[B2GP-PLYP-D3(BJ)//ωB97X-D3(BJ)] the gas-phase dissociative ionization e⁻ + SiMe2(OH) → SiMe2 + OH⁺ + 2 e⁻ (remark: not checked against measurements): thermochemical threshold energy at 0 K = 17.28 eV
[r2SCAN+rVV10] O-deficient orthorhombic Pca2_1 Hf0.5Zr0.5O2 with uncompensated vacancies on 1.56% of the O sites, (001)-oriented film, ε = +2% (biaxial), one Hf16Zr16O63 special quasirandom structure, monodomain, x1 along the long cell axis, x3 along P referenced to fluorite (remark: not checked against measurements): piezoelectric constant d33,f of a clamped film (along its normal) = -6.89 pm/V
[r2SCAN meta-GGA] monoclinic zirconium dioxide [P21/c, #14], point defect S(O), O site with 3 Zr ligands, mean bond length 2.09 Å, net spin moment 0 μB when the charge is +4 and 1 μB when it is +3 (remark: it has rearranged away from the named sites; one charge is never the lowest (negative U); this method missed its lab check): transition level above valence band (+4/+3) = 1.33 eV, transition level below conduction band (+4/+3) = 2.82 eV
[DFT-LDA] wurtzite AlN with Ga on 16.7% of the cation sites and La on 16.7% of the cation sites, stress-free, one quasi-random Al32Ga8La8N48 cell: static permittivity perpendicular to c (at fixed strain) = 12.40, static permittivity along c (at fixed strain) = 14.24
[DFT (PBEsol)] Cl-passivated Si(001)-2×1, band of the Ge-Cl stretch of Cl bonded to Ge (one mode per cell) at the reacting site before the step GeH4(g) + Cl* → GeH3* + HCl(g) (at a surface Ge atom next to Si), 2.4 nm² surface cell (remark: not checked against measurements; rough, from few k-points): infrared intensity (per cell, summed over both in-plane directions) = 16 km/mol
[ωB97M-V//ωB97X-D3(BJ)] the gas-phase dissociation B(CH2tBu)Cl2⁺ → B(CH2tBu)Cl + Cl⁺ (remark: not checked against measurements): dissociation energy at 0 K = 8.33 eV
[transition-state theory on ωB97M(2)//PBE0-D3(BJ)] gas-phase reaction Sb(OiPr)3 + NH3 → Sb(NH2)(OiPr)2 + iPrOH (remark: not checked against measurements; the barrier from the reactants' complex may be much higher): log10 of the rate per molecule in s⁻¹ under 100 Pa of the co-reactant (200 °C) = -5.1, log10 of the rate per molecule in s⁻¹ under 100 Pa of the co-reactant (300 °C) = -3.8, log10 of the rate per molecule in s⁻¹ under 100 Pa of the co-reactant (400 °C) = -2.9
[r2SCAN+rVV10] hydroxylated monoclinic HfO2(-111) surface with terminal and bridging OH densities of 2.3 and 2.3 nm⁻², respectively, reaction O-H* + Hf(MeCp)2Me(OMe) → O-Hf(MeCp)Me(OMe)* + MeCpH (first ligand exchange), 1.31 nm² supercell (remark: crowded by its periodic images): Bader charge of the reacting H atom at the transition state = 0.40 e, Bader charge of the reacting Hf atom at the transition state = 2.51 e
[transition-state theory on optB88-vdW//r2SCAN+rVV10] Cu(111) (clean surface), reaction Hf(NMe2)4 → C8H23HfN4* + H* (by C-H scission; Hf(NMe2)4 = tetrakis(dimethylamido)hafnium) at a full inhibitor layer of methanethiol (bound by MeSH → CH3S* + ½ H2; 6.1 per nm²), 1.48 nm² slab cell, gas phase at 10 Pa (remark: not checked against measurements; an unconfirmed saddle; assumes that the H is carried off; other bonds change too; the inhibitors move aside, over an unknown barrier; with estimated vibrations): log10 of the net rate per site in s⁻¹, ignoring competing reactions (150 °C) = -18.6, log10 of the net rate per site in s⁻¹, ignoring competing reactions (250 °C) = -16.1, log10 of the net rate per site in s⁻¹, ignoring competing reactions (350 °C) = -14.3
[DFT (PBEsol)] a-SiO2 with 4.1 surface OH sites per nm², band of the symmetric Si-C stretch of CH3 bonded to Si (mixed with the motion of the slab's own bonds; one mode per cell) at the reacting site after the step O-H* + SiMe3(NMe2) → O-SiMe2(NMe2)* + CH4, 1.5 nm² surface cell (remark: one small patch, and a learned potential made the glass; the product may have lower forms): mean length of the stretching bonds = 1.857 Å
[PBEsol + defect scattering theory] Al2Ti [Cmmm, #65], chlorine displaced off-center from the aluminum lattice site, Wyckoff 2d Al site, lattice parameter a smaller than b (remark: not checked against measurements): residual resistivity in the dilute limit (averaged over directions) = 35.7 μΩ cm per at.%
[HSE06 on r2SCAN+rVV10 geometries] 180° DW on (11-20) in wurtzite-type InN, armchair IDB, ε11 = ε22 = +4% (3 = polar axis) (remark: not checked against measurements): wall energy = 181.6 mJ/m², barrier for the whole wall to move one step = 131.7 mJ/m²
[r2SCAN ΔSCF on r2SCAN+rVV10 geometries] Ru(0001)-(2×2) with 0.25 ML of O in hcp sites, surface Ru atom (bonded to 9 Ru, and to F of the adsorbate; 1.2 Å below the adsorbate-free surface's top heavy atom; one of 3 alike) beside reacted CF (split into CO (with O from the slab, on Ru) and F (on Ru)), coverage 0.99 × 10¹⁴ cm⁻² (remark: its lab check passed, but had no case like this; other products may be lower): core-level Ru 3d5/2 binding energy (from the Fermi level, calibrated to one measured line) = 279.86 eV, core-level Ru 3d5/2 binding-energy shift (relative to the substrate's own line) = -0.14 eV, initial-state part of the Ru 3d5/2 shift (relative to the substrate's own line) = -0.09 eV, final-state (screening) part of the Ru 3d5/2 shift (relative to the substrate's own line) = -0.05 eV
[r2SCAN meta-GGA] P substituting for Si at the (114)[1-10] symmetric tilt grain boundary in C11b MoSi2, substituting for Si 0.7 Å from the boundary plane, one solute atom per 0.81 nm² (remark: not checked against measurements): segregation energy from a substitutional site in bulk MoSi2 (negative if bound) = -0.27 eV
[ωB97X-D3(BJ)] the transition state of the gas-phase insertion Al(CH3)2Cl + SiH2 → Al(SiH2Cl)(CH3)2, singlet path, step 2 of 2: magnitude of the imaginary frequency = 45 cm-1, total Hirshfeld charge on the first reactant's atoms = -0.01 e
[r2SCAN+rVV10] Pca2₁ ZrO2 with 6.25% Ga on cation sites, compensated by vacancies on 1.56% of O sites, (001)-oriented film, ε = +2% (biaxial), one Zr30Ga2O63 special quasirandom structure, monodomain, x1 along the long cell axis, x3 along P referenced to fluorite (remark: not checked against measurements): elastic constant C11 = 232 GPa, elastic constant C22 = 349 GPa, elastic constant C33 = 355 GPa, elastic constant C23 = 117 GPa, elastic constant C13 = 78 GPa, elastic constant C12 = 70 GPa
[a collision-limit estimate on r2SCAN-D4//PBE0-D3(BJ)] gas-phase reaction AlMe2(OMe) → AlMe2 + OMe (remark: not checked against measurements): log10 of an upper bound on the high-pressure rate constant in s⁻¹ (200 °C) = -32.3, log10 of an upper bound on the high-pressure rate constant in s⁻¹ (300 °C) = -23.5, log10 of an upper bound on the high-pressure rate constant in s⁻¹ (400 °C) = -17.3
[r2SCAN+rVV10] HfSiO4 with an amorphous structure, one triplet O2 molecule, at one cell's bottleneck, in a ring of 4 Hf, 2 Si and 6 O atoms, centred 1.99 Å from the nearest atom of the undisturbed glass, closest contact O to O 2.45 Å, at the transition state (remark: a learned potential made the glass; the search can miss sites where the gas takes an electron or reacts): Bader charge of the molecule = -0.09 e, share of the free molecule's spin that stays on it = 0.97, bond length in the molecule = 1.230 Å, largest displacement of an atom of the glass = 0.51 Å, strain energy of the glass = 0.39 eV
[DD-PBE0] vacant O site in amorphous In–Ga–Zn oxide (In:Ga:Zn = 2:3:1), model 1 (174 atoms/cell) (remark: a learned potential made the glass; not checked against measurements): long-range migration barrier from the deepest site (charge +2) = 1.65 eV
[ωB97X-D3(BJ)] gaseous RuHF⁺, quartet, cation of: fluorohydridoruthenium: Hirshfeld charge on the Ru atom = 1.06 e, Hirshfeld charge on the H atom = 0.05 e, Hirshfeld charge on the F atom = -0.11 e, Hirshfeld spin population on the Ru atom = 2.71, Hirshfeld spin population on the H atom = -0.03, Hirshfeld spin population on the F atom = 0.32
[ωB97M-V//ωB97X-D3(BJ)] gas-phase dissociative electron attachment e⁻ + Ir(acac)2 → Ir(acac) + acac⁻, acac: acetylacetonato (remark: not checked against measurements): thermochemical threshold energy at 0 K = 2.33 eV
[scalar-relativistic LDA] an isolated pair of neutral Rb and Tl atoms, lowest electronic state found, relative to the separate atoms (remark: not checked against measurements; lacks spin-orbit coupling, which matters here): interaction energy (3 Å apart) = -0.493 eV
[HSE06 (partly with r2SCAN force constants) + T-matrix and Boltzmann transport] zinc-blende GaP [F-43m], Mg on Ga's site, charge -1, no free-carrier scattering, 1e20 defects/cm³ (remark: the same calculation in r2SCAN missed its lab check on dopants that give free carriers; the defect's scattering is probably a little low): mean phonon-defect scattering rate from the force-constant change alone (0.5 THz) = 0.0079 ns⁻¹, mean phonon-defect scattering rate from the force-constant change alone (1 THz) = 0.14 ns⁻¹, mean phonon-defect scattering rate from the force-constant change alone (1.5 THz) = 0.93 ns⁻¹, mean phonon-defect scattering rate from the force-constant change alone (2 THz) = 6.3 ns⁻¹, mean phonon-defect scattering rate from the force-constant change alone (3 THz) = 56 ns⁻¹
[r2SCAN+rVV10] bare Al(111) slab, N atom (in C2H6N; bonded to 2 C, and to 2 Al of the surface) of the adsorbed product of the step SiMe3* → SiMe2* + Me* (earlier: SiMe3(NMe2) dissociates at its bond to NMe2), coverage 0.91 × 10¹⁴ cm⁻² (remark: the product may have lower forms): bond length N-C = 1.48 Å, bond length N-Al (to the surface) = 2.00 Å, height above the adsorbate-free surface's top heavy atom = 2.3 Å